formula; space group; theory; remark; compression modulus [GPa]
ZnCd2MgTeS3; Cm, #8; PET-OMAD-S (machine-learned potential); -; 55
Mn-Zn-Ga compound Mn5ZnGa2; I4/mmm, #139; PBEsol; doubtful; 150
titanium nickel silicide (Ti3Ni4Si4); Immm, #71; PET-OMat-S (machine-learned potential); -; 165
Sc-Li-Al-Ga compound Sc2LiAlGa; Pmc21, #26; PET-OMAD-S (machine-learned potential); -; 59
Y6AsPSb4; Cmmm, #65; PBEsol; -; 71
Sc8AsP3Sb4; I4/mmm; PBEsol; -; 84
BaRh3Ge2; P6/mmm; PBEsol; -; 142
Hf-Pt-Al-Ga compound Hf2Pt12AlGa; I4/mmm, #139; PBEsol; -; 252
rhodium bismuth sulfide (RhBiS2); R-3m, #166; PET-OMat-S (machine-learned potential); -; 80
HfTlS2F; P21/m, #11; PBEsol; -; 32
Sn6Se4S; C2; PET-OMAD-S (machine-learned potential); -; 40
Fe-Co-Pt compound Fe3Co3Pt2; Fmmm, #69; MACE-MPA-0 (machine-learned potential); -; 194
hafnium titanium phosphide (HfTi3P5); Cm, #8; PET-MAD-S 1.6 (machine-learned potential); -; 104
Rh-Ni-Al compound Rh2NiAl; Fm-3m, #225; PET-OMat-S (machine-learned potential); -; 203
Ca6SeTe4S; C2/m, #12; PBEsol; -; 45
chromium osmium sulfide (Cr3OsS4); P-1, #2; r2SCAN; -; 152